| formula | symmetry | functional | remark | energy of mixing from Li2PNbS6 and Na2PNbS6 in the R3 structure [meV/atom] |
|---|---|---|---|---|
| NaLiPNbS6 | R3 | DFT (PBE) | doubtful: the cell and its end members may not have kept one structure | -6.523 |